Computed values

compound; case; functional; remark; quadrupole coupling C_Q of ⁶⁷Zn [MHz]
InGaZnO₄ (amorphous); "Zn atom (bonded to 4 O; 2.78 Å from the defect) at an O vacancy holding two H (charge +2; as one H on metal and a hydroxyl; the missing O was bonded to 1 In, 1 Ga and 1 Zn; nearest metals Zn at 1.9 Å, Ga at 2.0 Å, In at 2.5 Å, Ga at 2.7 Å and Ga at 3.1 Å)"; HSE06 on r2SCAN geometries; "such values missed their lab check; a learned potential made the glass"; -20.1